crystal; system; functional; remark; ΔrG at 25 °C and gas partial pressures of 1 bar each [eV]; ΔrG at 400 °C and gas partial pressures of 1 bar each [eV]; ΔrG at 900 °C and gas partial pressures of 1 bar each [eV]
amorphous SiO2 containing one OH for every six silicon atoms (simulated as Si36O75H6); reaction Si-O + CH3OH → Si-OCH3 + H-O of one molecule with one Si-O bond, one representative site, d(Si–O) = 1.61 Å, ∠Si–O–Si = 156°, attacked Si bound to 4 O, leaving O to 2 Si; r2SCAN+rVV10; "this method missed its lab check on reaction energies; the glass is a bond-switching model"; 1.22; 1.88; 2.72
InGaZnO4 glass; reaction Zn-O + HCl → Zn-Cl + H-O of one molecule with one Zn-O bond, single 1.92 Å bond chosen for low ETS, 4 O around the attacked Zn, 2 Ga and 1 Zn around the leaving O, whose other bonds make 122° and 123° with this one; r2SCAN+rVV10; "this method missed its lab check on reaction energies; a learned potential made the glass; other bonds change too; the search is unsure in glasses with a metal; the molecule falls apart with no barrier; the attacked bond doesn't fully break; the energy may include a settling of the glass"; 0.04; 0.64; 1.42